Computed values

[PBEsol] In2AsSb [P3m1], neutral Sb-on-In antisite (next to 1 As and 3 Sb), 36-atom cell, from the pure elements (remark: doubtful): E_form = 1.3 eV
[PBE] GeSiN₂O [#8]: computed minimum vertical band gap = 3.709 eV
[PBEsol] ordered Cd₀.₅Hg₀.₂₅Zn₀.₂₅S [#156], neutral missing S atom (v_S) (next to 1 Cd and 3 Hg), 32-site supercell: average outward relaxation of the first-neighbor shell around the defect = -0.267 Å, maximum change in position of a host atom = 0.565 Å
[PBEsol] ordered TlGaSe₀.₅Te₀.₂₅S₁.₂₅ [#6] (remark: doubtful: the cell and its end members may not have kept one structure): enthalpy of mixing ΔH_mix from the Pma2 end members Tl₂Ga₂SeTe₃ and Tl₂Ga₂SeS₃ = 8.964 meV per atom
[HSEsol] Ti₆CN₅ [#10], Cr incorporated on the Ti sublattice (Cr_Ti) (site 2 of 4), on 1 of 12 sublattice sites: net μ_spin per cell = 2.416 μB, largest single-site spin moment (m_max) = 2.337 μB
[r2SCAN] CdPdO₂(110) surface [#53], film thickness 5.3 Å (remark: doubtful: it includes the strain energy of another functional's geometry): γ_surf = 1.2 J m⁻²
[PBEsol] WIr3O8 [R-3]: DOS near E_F (about ±0.4 eV) = 0.320 states/eV per atom
[SevenNet-l3i5+D3(BJ) (machine-learned potential)] AgAsO₂ [#5]: ΔE_f = -0.8 eV atom⁻¹